With r2SCAN+rVV10 shifted to the HSE06 gap, we obtain for C₂₆H₂₀N₄O₁₈Tb₂ (No. 2) (remark: 4f levels left out) an onset of direct absorption at 1 per μm of 4.44 eV, a calculated onset above band gap of 0.03 eV, an onset of direct absorption at 10 per μm of 4.50 eV, a direct absorption at 589 nm of 0.00 per μm and an efficiency of an ideal solar cell 0.5 μm thick by direct absorption of 0.0 %. Calculations on Cs2Ag2SrBr6 (C2/m) with r2SCAN+rVV10 shifted to the HSE06 gap yield an onset of direct absorption at 1 per μm of 4.09 eV, a calculated onset above band gap of 0.28 eV, an onset of direct absorption at 10 per μm of 4.83 eV, a direct absorption at 589 nm of 0.00 per μm and an efficiency of an ideal solar cell 0.5 μm thick by direct absorption of 0.0 %. With r2SCAN+U shifted to the HSE06 gap, we obtain for cesium strontium uranium oxide (CsSr₂UO₅) (No. 71) an onset of direct absorption at 1 per μm of 5.21 eV, a calculated onset above band gap of 1.47 eV, an onset of direct absorption at 10 per μm of 5.57 eV, a direct absorption at 589 nm of 0.00 per μm and an efficiency of an ideal solar cell 0.5 μm thick by direct absorption of 0.0 %. With r2SCAN shifted to the HSE06 gap, we obtain for barium magnesium tantalum nitride (BaMgTaN₃) (No. 63) an onset of direct absorption at 1 per μm of 2.85 eV, a calculated onset above band gap of 0.23 eV, an onset of direct absorption at 10 per μm of 3.35 eV, a direct absorption at 589 nm of 0.00 per μm and an efficiency of an ideal solar cell 0.5 μm thick by direct absorption of 5.8 %. Calculations on MgGeI₄ (No. 12) with r2SCAN+rVV10 shifted to the HSE06 gap yield an onset of direct absorption at 1 per μm of 3.05 eV, a calculated onset above band gap of 0.10 eV, an onset of direct absorption at 10 per μm of 3.43 eV, a direct absorption at 589 nm of 0.00 per μm and an efficiency of an ideal solar cell 0.5 μm thick by direct absorption of 4.0 %. Calculations on mercury vanadium fluoride (HgVF₆) (No. 148) with r2SCAN shifted to the HSE06 gap yield an onset of direct absorption at 1 per μm of 3.23 eV, a calculated onset above band gap of 0.04 eV, an onset of direct absorption at 10 per μm of 3.30 eV, a direct absorption at 589 nm of 0.00 per μm and an efficiency of an ideal solar cell 0.5 μm thick by direct absorption of 1.3 %. Calculations on lanthanum titanium oxide (La₂Ti₂O₇) (No. 12) with r2SCAN shifted to the HSE06 gap yield an onset of direct absorption at 1 per μm of 5.83 eV, a calculated onset above band gap of 0.06 eV, an onset of direct absorption at 10 per μm of 5.95 eV, a direct absorption at 589 nm of 0.00 per μm and an efficiency of an ideal solar cell 0.5 μm thick by direct absorption of 0.0 %. Calculations on pseudo-orthorhombic CaAl₂Si₂O₈ with r2SCAN shifted to the HSE06 gap yield an onset of direct absorption at 1 per μm of 7.70 eV, a calculated onset above band gap of 1.07 eV, an onset of direct absorption at 10 per μm of 8.24 eV, a direct absorption at 589 nm of 0.00 per μm and an efficiency of an ideal solar cell 0.5 μm thick by direct absorption of 0.0 %. Calculations on bismuth zinc scandium oxide (BiZn₂ScO₆) (No. 146) with r2SCAN shifted to the HSE06 gap yield an onset of direct absorption at 1 per μm of 3.40 eV, a calculated onset above band gap of 0.48 eV, an onset of direct absorption at 10 per μm of 3.72 eV, a direct absorption at 589 nm of 0.00 per μm and an efficiency of an ideal solar cell 0.5 μm thick by direct absorption of 2.4 %. With r2SCAN+U+rVV10 shifted to the HSE06 gap, we obtain for C₁₄H₂₈CoNa₂O₂₀ (No. 2) an onset of direct absorption at 1 per μm of 3.73 eV, a calculated onset above band gap of 0.06 eV, an onset of direct absorption at 10 per μm of 3.74 eV, a direct absorption at 589 nm of 0.00 per μm and an efficiency of an ideal solar cell 0.5 μm thick by direct absorption of 0.5 %. With r2SCAN shifted to the HSE06 gap, we obtain for Na₂TlBO₃ (No. 59) an onset of direct absorption at 1 per μm of 3.71 eV, a calculated onset above band gap of 0.01 eV, an onset of direct absorption at 10 per μm of 4.10 eV, a direct absorption at 589 nm of 0.00 per μm and an efficiency of an ideal solar cell 0.5 μm thick by direct absorption of 0.5 %. Calculations on C3H9Cl4SSb (C2/c) with r2SCAN+rVV10 shifted to the HSE06 gap yield an onset of direct absorption at 1 per μm of 3.79 eV, a calculated onset above band gap of 0.00 eV, an onset of direct absorption at 10 per μm of 3.84 eV, a direct absorption at 589 nm of 0.00 per μm and an efficiency of an ideal solar cell 0.5 μm thick by direct absorption of 0.3 %. Calculations on rubidium yttrium uranium sulfide (Rb₂Y₂US₆) (No. 12) with r2SCAN+rVV10 shifted to the HSE06 gap yield an onset of direct absorption at 1 per μm of 2.88 eV, a calculated onset above band gap of 0.04 eV, an onset of direct absorption at 10 per μm of 4.61 eV, a direct absorption at 589 nm of 0.00 per μm and an efficiency of an ideal solar cell 0.5 μm thick by direct absorption of 3.0 %. Calculations on iron niobium oxide (FeNbO₄) (No. 30) with r2SCAN+U shifted to the HSE06 gap yield an onset of direct absorption at 1 per μm of 3.71 eV, a calculated onset above band gap of 0.09 eV, an onset of direct absorption at 10 per μm of 3.96 eV, a direct absorption at 589 nm of 0.00 per μm and an efficiency of an ideal solar cell 0.5 μm thick by direct absorption of 0.5 %. With r2SCAN+U shifted to the HSE06 gap, we obtain for Zn3Mn2Ta4O16 (P1) an onset of direct absorption at 1 per μm of 3.24 eV, a calculated onset above band gap of 0.09 eV, an onset of direct absorption at 10 per μm of 3.98 eV, a direct absorption at 589 nm of 0.00 per μm and an efficiency of an ideal solar cell 0.5 μm thick by direct absorption of 2.1 %. With r2SCAN shifted to the HSE06 gap + SOC, we obtain for Tutton salt Tl₂Mg(SO₄)₂·6H₂O an onset of direct absorption at 1 per μm of 5.90 eV, a calculated onset above band gap of 0.12 eV, an onset of direct absorption at 10 per μm of 6.08 eV, a direct absorption at 589 nm of 0.00 per μm and an efficiency of an ideal solar cell 0.5 μm thick by direct absorption of 0.0 %. Calculations on Rb₃Na₂I₃Cl₂ (No. 139) with r2SCAN shifted to the HSE06 gap + SOC yield an onset of direct absorption at 1 per μm of 4.52 eV, a calculated onset above band gap of 0.08 eV, an onset of direct absorption at 10 per μm of 5.63 eV, a direct absorption at 589 nm of 0.00 per μm and an efficiency of an ideal solar cell 0.5 μm thick by direct absorption of 0.0 %. Calculations on Eu₃(BO₃)₂F₃ (No. 15) with r2SCAN shifted to the HSE06 gap yield an onset of direct absorption at 1 per μm of 2.90 eV, a calculated onset above band gap of 0.02 eV, an onset of direct absorption at 10 per μm of 2.90 eV, a direct absorption at 589 nm of 0.00 per μm and an efficiency of an ideal solar cell 0.5 μm thick by direct absorption of 5.8 %. Calculations on C₃H₈MnN₂O₆ (No. 33) with r2SCAN+U+rVV10 shifted to the HSE06 gap yield an onset of direct absorption at 1 per μm of 5.29 eV, a calculated onset above band gap of 0.24 eV, an onset of direct absorption at 10 per μm of 6.75 eV, a direct absorption at 589 nm of 0.00 per μm and an efficiency of an ideal solar cell 0.5 μm thick by direct absorption of 0.0 %. Calculations on cesium uranium tungsten oxide (Cs₂U₃WO₁₂) (No. 12) with r2SCAN+U shifted to the HSE06 gap yield an onset of direct absorption at 1 per μm of 2.91 eV, a calculated onset above band gap of 0.00 eV, an onset of direct absorption at 10 per μm of 4.53 eV, a direct absorption at 589 nm of 0.00 per μm and an efficiency of an ideal solar cell 0.5 μm thick by direct absorption of 0.6 %. With r2SCAN+U shifted to the HSE06 gap, we obtain for sodium magnesium molybdenum fluoride (NaMgMoF₆) (No. 163) an onset of direct absorption at 1 per μm of 8.09 eV, a calculated onset above band gap of 3.51 eV, an onset of direct absorption at 10 per μm of 8.23 eV, a direct absorption at 589 nm of 0.00 per μm and an efficiency of an ideal solar cell 0.5 μm thick by direct absorption of 0.0 %. With r2SCAN+rVV10 shifted to the HSE06 gap, we obtain for C₁₂H₈MnN₁₀ (No. 2) an onset of direct absorption at 1 per μm of 3.55 eV, a calculated onset above band gap of 0.49 eV, an onset of direct absorption at 10 per μm of 5.55 eV, a direct absorption at 589 nm of 0.00 per μm and an efficiency of an ideal solar cell 0.5 μm thick by direct absorption of 1.1 %. Calculations on Li₃Al₃SiO₈ (No. 166) with r2SCAN shifted to the HSE06 gap yield an onset of direct absorption at 1 per μm of 8.47 eV, a calculated onset above band gap of 0.22 eV, an onset of direct absorption at 10 per μm of 8.81 eV, a direct absorption at 589 nm of 0.00 per μm and an efficiency of an ideal solar cell 0.5 μm thick by direct absorption of 0.0 %. With r2SCAN shifted to the HSE06 gap, we obtain for potassium sodium gold oxide (K₂Na₃AuO₄) (No. 12) an onset of direct absorption at 1 per μm of 3.79 eV, a calculated onset above band gap of 0.51 eV, an onset of direct absorption at 10 per μm of 4.56 eV, a direct absorption at 589 nm of 0.00 per μm and an efficiency of an ideal solar cell 0.5 μm thick by direct absorption of 0.4 %.